crystal; symmetry; theory; result
tetragonal ThMgAl44Si14; P4/m; r2SCAN; formation energy 0.15 eV/atom
rhombohedral Na4Sn2Ge3O12; R-3c; r2SCAN; "shear modulus G 54 GPa; Young's modulus (Y) 138 GPa"
orthorhombic Dy2Pt2O7; Imma; r2SCAN; "shear modulus G 100 GPa; Young's modulus (Y) 259 GPa"
monoclinic BiAs3O6; Pc; HSE06; average volume per atom 17.5 Å³/atom